Computed values

formula & symmetry & theory & E$_{inv}$ (HSE06, negative for inverted bands) [eV] \\
\hline
Ga$_2$PbTe & I$\bar{4}$2d & HSE06 with spin-orbit coupling & -0.84 \\